DFT results

BiMgO3 (P21/c) by r2SCAN => electron density-of-states effective mass 2.2 mₑ, effective density of states in the conduction band at 300 K 8.3e+19 cm⁻³, CB1–CB2 separation 0.00 eV, valence-band hole effective mass 2.2 mₑ, effective hole mass for density of states calculations 4.9 mₑ, effective DOS Nv (T = 300 K) 2.8e+20 cm⁻³
FeMg10O11 (P-1, #2) by r2SCAN+U => electron density-of-states effective mass 6.3 mₑ, effective density of states in the conduction band at 300 K 4e+20 cm⁻³, gap to the next-higher conduction band in the same spin channel 0.00 eV, exchange splitting between the conduction band minima of the two spin channels 0.10 eV, valence-band hole effective mass 17 mₑ, effective hole mass for density of states calculations 9.4 mₑ
Sr2Ge3O8 (P21/c, #14) by r2SCAN => electron density-of-states effective mass 0.46 mₑ, effective density of states in the conduction band at 300 K 7.8e+18 cm⁻³, CB1–CB2 separation 0.69 eV, valence-band hole effective mass 26 mₑ, effective hole mass for density of states calculations 16 mₑ, effective DOS Nv (T = 300 K) 1.6e+21 cm⁻³
Cs3AgCd2Br8 (P-3m1) by r2SCAN+rVV10 => electron density-of-states effective mass 0.37 mₑ, effective density of states in the conduction band at 300 K 5.6e+18 cm⁻³, CB1–CB2 separation 1.21 eV, valence-band hole effective mass 2.8 mₑ, effective hole mass for density of states calculations 9.2 mₑ, effective DOS Nv (T = 300 K) 7e+20 cm⁻³
C15H21NO2 (P-1, #2) by r2SCAN+rVV10 => electron density-of-states effective mass 9.9 mₑ, effective density of states in the conduction band at 300 K 7.8e+20 cm⁻³, CB1–CB2 separation 0.01 eV, valence-band hole effective mass 21 mₑ, effective hole mass for density of states calculations 13 mₑ, effective DOS Nv (T = 300 K) 1.2e+21 cm⁻³
elpasolite GaKRb2F6 (Fm-3m, #225) by r2SCAN => electron density-of-states effective mass 0.51 mₑ, effective density of states in the conduction band at 300 K 9.2e+18 cm⁻³, CB1–CB2 separation 2.75 eV, valence-band hole effective mass 10 mₑ, effective hole mass for density of states calculations 26 mₑ, effective DOS Nv (T = 300 K) 3.4e+21 cm⁻³
GaAuSe2 (Cc, #9) by r2SCAN+rVV10 => electron density-of-states effective mass 0.43 mₑ, effective density of states in the conduction band at 300 K 7.2e+18 cm⁻³, CB1–CB2 separation 0.08 eV, valence-band hole effective mass 0.42 mₑ, effective hole mass for density of states calculations 0.55 mₑ, effective DOS Nv (T = 300 K) 1e+19 cm⁻³
Na5KBr6 (C2/m, #12) by r2SCAN+rVV10 => electron density-of-states effective mass 0.34 mₑ, effective density of states in the conduction band at 300 K 4.9e+18 cm⁻³, CB1–CB2 separation 1.81 eV, valence-band hole effective mass 2.7 mₑ, effective hole mass for density of states calculations 3.8 mₑ, effective DOS Nv (T = 300 K) 1.9e+20 cm⁻³
ordered Sc0.125Al0.875N (Cm, #8) by r2SCAN => electron density-of-states effective mass 0.31 mₑ, effective density of states in the conduction band at 300 K 4.4e+18 cm⁻³, CB1–CB2 separation 0.48 eV, valence-band hole effective mass 3.2 mₑ, effective hole mass for density of states calculations 8.4 mₑ, effective DOS Nv (T = 300 K) 6.1e+20 cm⁻³
rubidium germanide (I41/acd, #142) by r2SCAN => electron density-of-states effective mass 1.1 mₑ, effective density of states in the conduction band at 300 K 2.7e+19 cm⁻³, CB1–CB2 separation 0.00 eV, valence-band hole effective mass 1.1 mₑ, effective hole mass for density of states calculations 0.96 mₑ, effective DOS Nv (T = 300 K) 2.3e+19 cm⁻³
CsEuS2O8 (P-3, #147) by r2SCAN => electron density-of-states effective mass 5.7 mₑ, effective density of states in the conduction band at 300 K 3.4e+20 cm⁻³, exchange splitting between the conduction band minima of the two spin channels 3.98 eV, valence-band hole effective mass 13 mₑ, effective hole mass for density of states calculations 12 mₑ, effective DOS Nv (T = 300 K) 1e+21 cm⁻³
TcMgLa2O6 (C2/m, #12) by r2SCAN => electron density-of-states effective mass 4.1 mₑ, effective density of states in the conduction band at 300 K 2.1e+20 cm⁻³, gap to the next-higher conduction band in the same spin channel 0.11 eV, valence-band hole effective mass 4.1 mₑ, effective hole mass for density of states calculations 4.9 mₑ, effective DOS Nv (T = 300 K) 2.7e+20 cm⁻³
ZnRaH4 (Pnma, #62) by r2SCAN => electron density-of-states effective mass 1.8 mₑ, effective density of states in the conduction band at 300 K 6.3e+19 cm⁻³, CB1–CB2 separation 0.23 eV, valence-band hole effective mass 1.8 mₑ, effective hole mass for density of states calculations 5.3 mₑ, effective DOS Nv (T = 300 K) 3.1e+20 cm⁻³
SnNaP (P63mc, #186) by r2SCAN+rVV10 => electron density-of-states effective mass 1.1 mₑ, effective density of states in the conduction band at 300 K 2.8e+19 cm⁻³, CB1–CB2 separation 0.83 eV, valence-band hole effective mass 0.48 mₑ, effective hole mass for density of states calculations 2.8 mₑ, effective DOS Nv (T = 300 K) 1.2e+20 cm⁻³
Ta4Pt5Sn5 (I-4) by r2SCAN => electron density-of-states effective mass 2.1 mₑ, effective density of states in the conduction band at 300 K 7.5e+19 cm⁻³, CB1–CB2 separation 0.02 eV, valence-band hole effective mass 1.5 mₑ, effective hole mass for density of states calculations 4.3 mₑ, effective DOS Nv (T = 300 K) 2.2e+20 cm⁻³
EuFr2Cl4 (I4/mmm, #139) by r2SCAN+rVV10 => electron density-of-states effective mass 0.27 mₑ, effective density of states in the conduction band at 300 K 3.5e+18 cm⁻³, gap to the next-higher conduction band in the same spin channel 0.31 eV, exchange splitting between the conduction band minima of the two spin channels 0.05 eV, valence-band hole effective mass 21 mₑ, effective hole mass for density of states calculations 16 mₑ
MoDyO4Cl (C2/m, #12) by r2SCAN => electron density-of-states effective mass 1.5 mₑ, effective density of states in the conduction band at 300 K 4.6e+19 cm⁻³, CB1–CB2 separation 0.35 eV, valence-band hole effective mass 1.7 mₑ, effective hole mass for density of states calculations 9.6 mₑ, effective DOS Nv (T = 300 K) 7.5e+20 cm⁻³
CoSr2SbO6 (C2/m, #12) by r2SCAN+U => electron density-of-states effective mass 11 mₑ, effective density of states in the conduction band at 300 K 8.8e+20 cm⁻³, gap to the next-higher conduction band in the same spin channel 0.00 eV, valence-band hole effective mass 1.1 mₑ, effective hole mass for density of states calculations 2.3 mₑ, effective DOS Nv (T = 300 K) 8.6e+19 cm⁻³
(C4H10O2N)Cl·H2O (P1, #1) by r2SCAN+rVV10 => electron density-of-states effective mass 12 mₑ, effective density of states in the conduction band at 300 K 1e+21 cm⁻³, CB1–CB2 separation 0.74 eV, valence-band hole effective mass 18 mₑ, effective hole mass for density of states calculations 22 mₑ, effective DOS Nv (T = 300 K) 2.5e+21 cm⁻³
HfAgGeO5 (C2/c, #15) by r2SCAN => electron density-of-states effective mass 12 mₑ, effective density of states in the conduction band at 300 K 1.1e+21 cm⁻³, gap to the next-higher conduction band in the same spin channel 0.00 eV, valence-band hole effective mass 8.5 mₑ, effective hole mass for density of states calculations 9.4 mₑ, effective DOS Nv (T = 300 K) 7.2e+20 cm⁻³
CsFeBr4 (Pnma) by r2SCAN+U+rVV10 => electron density-of-states effective mass 9.6 mₑ, effective density of states in the conduction band at 300 K 7.5e+20 cm⁻³, gap to the next-higher conduction band in the same spin channel 0.00 eV, valence-band hole effective mass 1.7 mₑ, effective hole mass for density of states calculations 3.5 mₑ, effective DOS Nv (T = 300 K) 1.6e+20 cm⁻³
C26H24MnN6O2S2 (P-1, #2) by r2SCAN+rVV10 => electron density-of-states effective mass 5.1 mₑ, effective density of states in the conduction band at 300 K 2.9e+20 cm⁻³, gap to the next-higher conduction band in the same spin channel 0.00 eV, effective hole mass for density of states calculations 14 mₑ, effective DOS Nv (T = 300 K) 1.3e+21 cm⁻³, energy separation to the next valence band of the same spin 0.50 eV
C10H4O9Sr2 (C2/c, #15) by r2SCAN+rVV10 => electron density-of-states effective mass 6.8 mₑ, effective density of states in the conduction band at 300 K 4.4e+20 cm⁻³, CB1–CB2 separation 0.39 eV, valence-band hole effective mass 9.7 mₑ, effective hole mass for density of states calculations 10 mₑ, effective DOS Nv (T = 300 K) 8.2e+20 cm⁻³
Zn3InAlO6 (R3m) by r2SCAN => electron density-of-states effective mass 0.28 mₑ, effective density of states in the conduction band at 300 K 3.7e+18 cm⁻³, CB1–CB2 separation 1.50 eV, valence-band hole effective mass 2.3 mₑ, effective hole mass for density of states calculations 4.3 mₑ, effective DOS Nv (T = 300 K) 2.2e+20 cm⁻³